When the Cl-Te pair (Cl_i–Te_Si) in diamond cubic Si (lowest formation energy configuration for each q) is calculated with DFT (r2SCAN), the lowest principal value of the elastic dipole (positive if it expands the crystal) (charge +1, Fermi level at the valence band top) is 10.8 eV, the middle principal value of the elastic dipole (positive if it expands the crystal) (charge +1, Fermi level at the valence band top) is 13.3 eV and the highest principal value of the elastic dipole (positive if it expands the crystal) (charge +1, Fermi level at the valence band top) is 34.0 eV. We ran LAK on r²SCAN geometries on an In atom (bonded to 6 O; 3.90 Å from the defect) at an O vacancy (charge +2; the missing O was bonded to 2 In and 1 Zn; nearest metals Zn at 2.2 Å, In at 2.3 Å, In at 2.4 Å, Zn at 2.7 Å and In at 3.0 Å) in amorphous 3:1:2 indium-gallium-zinc oxide (remark: such values missed their lab check, which had only other elements; a learned potential made the glass; includes a lasting rearrangement of the glass) and found that its quadrupole coupling C_Q of ¹¹⁵In is -112 MHz. When the aqueous cleavage of the Si-N bond of Si(OH)3-N(CH3)2 (a cluster model of SiCN) by water (helped by H3PO4) (3 further explicit waters, etchant at 1 mol/L, associative path) is calculated with ωB97M-V/C-PCM//B3LYP-D4 (remark: this method missed its lab check; the change with temperature is unreliable; ωB97M-V's Si-N barriers are far below those from measured etch rates), the log10 of the Eyring rate per bond in s⁻¹ (80 °C, 1 mol/L of etchant) is 9.8 and the log10 of the Eyring rate per bond in s⁻¹ (160 °C, 1 mol/L of etchant) is 9.7. When the gas-phase oxidative addition Pt(CH3)2(cod) + HF → PtH(CH3)2(cod)F (cod: 1,5-cyclooctadiene) is calculated with PW6B95-D3(BJ)//ωB97X-D3(BJ) (remark: the same calculation in ωB97M-V missed its lab check on transition metals' reaction enthalpies; the path may end in a higher isomer of the product), the reaction enthalpy at 298 K is 52.7 kJ/mol. When the Y-F pair (Y_Zr–F_O) in ordered Hf0.5Zr0.5O2 in Pc, no. 7 (chemically ordered alloy, most stable configuration at every charge state) is calculated with hybrid DFT (HSE06) (remark: not checked against measurements), the change in formation energy at a hydrostatic volume change of -1.5% (charge 0) is 128 meV, the change in formation energy at a hydrostatic volume change of +1.5% (charge 0) is -124 meV, the change in formation energy at -2% biaxial strain in the (001) plane (charge 0) is 214 meV, the change in formation energy at +2% biaxial strain in the (001) plane (charge 0) is -193 meV, the change in formation energy at -1% strain under uniaxial stress along [100] (charge 0) is 33 meV and the change in formation energy at +1% strain under uniaxial stress along [100] (charge 0) is -31 meV. When Rh on Ga's site in zinc-blende GaP in F-43m (in its lowest form at each charge) is calculated with hybrid DFT (HSE06) (remark: the spin is unsure; not checked against measurements), the transition level above valence band (+1/0) is 0.51 eV, the pressure coefficient of the transition level's height above the valence band (+1/0) is -16 meV/GPa and the pressure coefficient of the transition level's depth below the conduction band (+1/0) is -4 meV/GPa. We ran hybrid DFT (HSE06) on the Zr-Ga pair (Zr_Al–Ga_Al) in sapphire (Al2O3) (charge 0, spin 1/2, about C1 symmetry, nucleus: Zr with 6 O at 2.00 to 2.19 Å, part of the defect and with the most spin) (remark: this charge is never the stable one) and found that its net spin on the atom (in its Voronoi cell) is 0.702 electrons, its net s spin on the atom (in its PAW sphere) is 0.062 electrons, its net p spin on the atom (in its PAW sphere) is -0.001 electrons, its net d spin on the atom (in its PAW sphere) is 0.555 electrons and its net f spin on the atom (in its PAW sphere) is 0.001 electrons. We ran transition-state theory with Eckart tunneling on ωB97M-V//ωB97X-D3(BJ) (ωB97X-V for some structures) on the gas-phase protolysis Ru(CH3)Cp(CO)2 + HCl → Ru(CH3)Cl(CO)2 + CpH (remark: this method missed its lab check on rates; part of the path wasn't followed, so the barrier may be higher) and found that its log10 of the rate constant in cm³ molecule⁻¹ s⁻¹ (100 °C, high-pressure limit) is -31.5, its log10 of the rate constant in cm³ molecule⁻¹ s⁻¹ (200 °C, high-pressure limit) is -27.5, its log10 of the rate constant in cm³ molecule⁻¹ s⁻¹ (300 °C, high-pressure limit) is -24.8 and its log10 of the rate constant in cm³ molecule⁻¹ s⁻¹ (400 °C, high-pressure limit) is -23.0. When the gas-phase reaction between SiH(CH3)3 and GeH2 yielding the insertion product CH3Si(CH3)2GeH3 is calculated with ωB97M-V//ωB97X-D3(BJ), the Eckart tunneling factor at the highest transition state (100 °C) is 1, the Eckart tunneling factor at the highest transition state (200 °C) is 1, the Eckart tunneling factor at the highest transition state (300 °C) is 1 and the Eckart tunneling factor at the highest transition state (400 °C) is 1. When the Ti vacancy (V_Ti) in tetragonal O3SrTi (spin state with total moment 0 μB for defect charge 0 and 1 μB for defect charge -1, metastable form of the defect at charge 0) is calculated with HISS (remark: a lower electronic state was found; one charge is never the lowest (negative U); depends on the cell's size; the host itself traps this carrier about as well; may include a distortion of the host itself; this method missed its lab check), the transition level above valence band (0/-1) is 0.27 eV and the transition level below conduction band (0/-1) is 3.79 eV. We ran RPBE on trigonal Al3Ni2 in P-3m1, no. 164 (D513, tensile strain along [2-1-10], remaining stresses relaxed) and found that its true tensile stress (at 1% tensile strain) is 1.98 GPa, its true tensile stress (at 2.5% tensile strain) is 4.82 GPa, its true tensile stress (at 5% tensile strain) is 9.14 GPa, its true tensile stress (at 7.5% tensile strain) is 12.9 GPa, its true tensile stress (at 10% tensile strain) is 16.1 GPa and its true tensile stress (at 12.5% tensile strain) is 18.5 GPa. When the reaction Hf(N(CH3)2)Cp(NH)* + H* → HfCp(NH)* + HN(CH3)2* on Hf/N-terminated HfN(100) is calculated with rev-vdW-DF2, the Hf-N distance in the transition state (breaking bond) is 3.43 Å, the N-H distance in the transition state (forming bond) is 1.39 Å, the magnitude of the transition state's imaginary frequency (rigid slab) is 1090 cm-1, the net Bader charge on the adsorbate in the transition state is -0.88 e and the zero-point correction to the forward barrier is -0.08 eV. We ran DFT (PBEsol) on the band of the symmetric C-H stretch of CH3 bonded to Si (3 modes per cell) at the reacting site after the step SiMe3Cl → SiMe3* + Cl* on bare TiN(100) (1.2 nm² cell) (remark: such values missed their lab check in r2SCAN+rVV10; the product may have lower forms) and found that its harmonic wavenumber (intensity-weighted mean) is 2888 cm-1. We ran B3LYP-D4/C-PCM on the sixth transition state in the aqueous cleavage of the Si-O bond of Si(NH2)2(OH)-OSiH3 (a cluster model of silicon oxynitride) by HF with H3PO4 (3 further explicit waters, etchant at 1 mol/L, its parts already together, associative path; at this point: Si-O breaks) and found that its Si-O distance (bond to the leaving group) is 2.631 Å and its magnitude of the imaginary frequency is 85 cm-1. When Mg on Si's site near Si on Co's site in cubic CoSi2 in Fm-3m, no. 225 is calculated with DFT (r2SCAN) (remark: not checked against measurements), the formation energy relative to that of Mg on Co's site is -0.69 eV. When the (10-11) facet of hexagonal MoP in P-6m2, no. 187 (WC structure type, 16.8 Å relaxed slab, surface cell 1×1, cleavage spacing 1.75 Å, Mo/P terminated faces, at the P-terminated surface the Mo atom lying 2.50 Å below the outermost atom) is calculated with DFT (r2SCAN) (remark: r2SCAN probably overstates the clean faces' magnetism), the outward displacement from the bulk site is 0.01 Å, the lateral displacement from the bulk site is 0.00 Å, the Bader charge is 0.80 e, the shortest Mo-P distance is 2.446 Å and the atomic magnetic moment is 0.12 μB. We ran DFT (PBEsol) on antipolar orthorhombic ZrO2 (Pbca) with 3.12% of the cations replaced by Sc and 1.56% of the anions by H (stress-free, Zr31ScO63H SQS supercell, one configuration) (remark: not checked against measurements) and found that its calculated band gap (counting any defect levels) is 3.7 eV. When Ca/Mo co-doped tetragonal HfO2 (P42/nmc) with 3.12% Ca and 3.12% Mo on the cation sites (stress-free, Hf30CaMoO64 SQS supercell, one configuration) is calculated with HSE06 on r²SCAN+rVV10 geometries (remark: not checked against measurements), the highest filled level relative to the polar Pca21 phase's (aligned at the anions) is -0.18 eV and the lowest empty level relative to the polar Pca21 phase's (aligned at the anions) is 0.51 eV. When an I atom (bonded to Si; accepting an H bond from O) of intact adsorbed SiH2I2 on hydroxylated wurtzite ZnO(0001), with 5.6 bridging OH per nm² (coverage 0.92 per nm²) is calculated with HSE06 ΔSCF on r²SCAN+rVV10 geometries (remark: its lab check passed, but had no case like this; the slab has an unscreened polarization field; the slab's own field lowers the top's lines by roughly 0.2 eV against the substrate's; at best metastable, as a reacted form is lower; a bond of the surface opens), the core-level I 3d5/2 binding energy (from the vacuum level of the adsorbate-free surface, calibrated to one measured line) is 621.78 eV. We ran PBE0-D3(BJ)//ωB97X-D3(BJ) on the gas-phase oxidative addition Ir(EtCp)(CO) + SiH2Cl2 → Ir(SiH2Cl)(EtCp)Cl(CO) (remark: the same calculation in ωB97M-V missed its lab check on transition metals' reaction enthalpies; strong spin-orbit coupling is left out) and found that its reaction enthalpy at 298 K is -227.0 kJ/mol. When gaseous Fe(cod) (name: (1,5-cyclooctadiene)iron) is calculated with ωB97M-V without VV10//ωB97X-D3(BJ) (remark: not checked against measurements; spin-contaminated), the mean static electronic polarizability is 18.5 Å³. We ran r²SCAN with a full core hole on an O atom (neighbours Ga at 1.80 Å (which has 5 O), Zn at 2.00 Å (5 O), In at 2.12 Å (5 O); 3.04 Å from the defect) at an O vacancy (charge +2; the missing O was bonded to 2 Ga and 1 Zn; nearest metals Ga at 1.9 Å, Zn at 2.1 Å, Ga at 2.6 Å, Ga at 3.2 Å and Zn at 3.3 Å) in amorphous 1:3:2 indium-gallium-zinc oxide (spectral broadening 1 eV, measured ZnO peak used as the energy calibration standard) (remark: not checked against measurements; a learned potential made the glass) and found that its peak cross-section of the O K-edge absorption (1st of 2 peaks) is 0.89 Mb and its peak cross-section of the O K-edge absorption (2nd of 2 peaks) is 0.79 Mb. We ran hybrid DFT (HSE06) on (Si_WV_Se) pair in suspended monolayer 2H-WSe2 and found that its most stable charge with Fermi level in mid gap is 0.00 e, its highest stable charge is 1 e and its lowest stable charge is -1 e. We ran r²SCAN+rVV10 on the band of the rock of NH2 bonded to two Mo (mixed with the twist of NH2 bonded to two Mo; the higher in wavenumber of 2 such; one mode per cell) at the reacting site after the step NH3 → NH2* + H* (NH3 dissociates at a bond to H) on Mo(110), with half a layer of O in threefold hollows (2×1) (1.1 nm² cell) (remark: such values missed their lab check in r2SCAN+rVV10; the product may have lower forms) and found that its harmonic wavenumber is 723 cm-1 and its harmonic wavenumber with D in place of H is 527 cm-1. When the reaction Si-CH3 + H2S → Si-SH + CH4 of one molecule with one Si-CH3 bond in a-SiC:H (42 at.% H, Si40C44H60) (at a representative 1.89 Å Si–C bond, with the attacked Si coordinated by 4 C, and the leaving C by 3 H and 1 Si at 111°, 111° and 112° to that bond) is calculated with r²SCAN on r²SCAN+rVV10 geometries (remark: the same calculation in r2SCAN+rVV10 missed its lab check on reaction energies; the glass is a bond-switching model), the reaction energy (from the free gas and the empty glass, with the by-product removed to the gas, negative if favourable) is -0.84 eV. We ran PBEsol ΔSCF on r²SCAN+rVV10 geometries on a Cl atom (in ClHf; bonded to Hf) of the adsorbed product of the step O-H* + (O)2HfCl2* → (O)3HfCl* + HCl (earlier: HfCl4 binds at O-H and loses Cl as HCl, then the grafted group loses Cl as HCl to another O-H) on hydroxyl-covered monoclinic HfO2(001) with a bridging OH density of 7.6 × 10¹⁴ cm⁻² (θ = 0.95 nm⁻²) (remark: its lab check passed, but had no case like this; the product may have lower forms) and found that its core-level Cl 2p3/2 binding energy (from the vacuum level of the adsorbate-free surface, calibrated to one measured line) is 203.56 eV. We ran RPBE//r²SCAN+rVV10 on the reaction SiH3* → SiH2* + H* (decomposition of an adsorbed fragment; the group's H moves to a surface Si atom that is bonded to its site) at the two atoms of one dimer (Si-SiH3 and bare Si) on otherwise H-covered 3C-SiC(001)-2×1 (1.52 nm² cell) (remark: not checked against measurements) and found that its reaction energy is 0.09 eV. We ran r²SCAN ΔSCF on HSE06 geometries on a Si atom (bonded to 4 N at 1.71 to 1.76 Å; 3.2 Å from the defect's centre; 4.7 Å into the amorphous Si3N4 from the interface) at an N vacancy (charge +1; 3.6 Å into the amorphous Si3N4 from the interface) in a stack of Si3N4/Si(111) interface (remark: atoms' shifts narrowly missed their lab check; one small model of the interface; atoms move off their sites; the frozen core made Si's shifts 12% too large in test molecules; includes this model's interface dipole) and found that its core-level Si 2p binding-energy shift (relative to the mean line inside the Si without the defect) is 3.51 eV. We ran HISS on substitutional Ga on an Hf site near the amorphous HfO2/amorphous InGa3Zn2O8 interface (distance to interface 2 = 1.5 Å, in a-HfO2, O coordination number 6) (remark: one site in one model; a metastable level in HSE06; includes a wider rearrangement of the stack; the same calculation in HSE06 missed its lab check) and found that its transition level above valence band of amorphous InGa3Zn2O8 (0/-1) is 1.78 eV. When Si interstitial migration in cubic O3Y2 (path: the lowest for long-range travel, charge 0) is calculated with DFT (r2SCAN) (remark: a rival form or path lies close; not checked against measurements), the migration barrier at a hydrostatic volume change of -1.5% is 1.459 eV, the migration barrier at a hydrostatic volume change of +1.5% is 1.420 eV, the migration barrier at -2% biaxial strain in the (001) plane in the most favourable orientation is 1.594 eV, the migration barrier at +2% biaxial strain in the (001) plane in the most favourable orientation is 1.355 eV, the migration barrier at -1% strain under uniaxial stress along [110] in the most favourable orientation is 1.494 eV and the migration barrier at +1% strain under uniaxial stress along [110] in the most favourable orientation is 1.433 eV. When the fourth transition state for breaking the Si-O bond of Si(OSiH3)F2-OSiH3 by F⁻ in water, with Si(OSiH3)F2-OSiH3 as a cluster model of SiO2 (2 further explicit waters, etchant at 1 mol/L, associative path; at this point: Si-O breaks) is calculated with B3LYP-D4/C-PCM, the Si-O distance (bond to the leaving group) is 2.453 Å and the magnitude of the imaginary frequency is 46 cm-1. We ran DFT (PBEsol) on the band of the rock of NH2 bonded to two Si (one mode per cell) at the reacting site after the step N-MoF5* + N2H4 → N-MoF4(NHNH2)* + HF (earlier: MoF6 binds at N-H and loses F as HF; one surface proton had also moved) on β-Si3N4(0001) with 6.0 NH2 and 6.0 NH per nm² (1.5 nm² cell) (remark: not checked against measurements; the product may have lower forms; less sure, as it couples to atoms that were held) and found that its infrared intensity (per cell, field normal to the surface) is 9.0 km/mol.